Calculated properties

## ZrTa₂Ge₆ in C222
TPSS results
remark: doubtful: it includes the strain energy of another functional's geometry
energy of mixing from ZrGe2 and TaGe2 in the P6222 structure: -13.91 meV/atom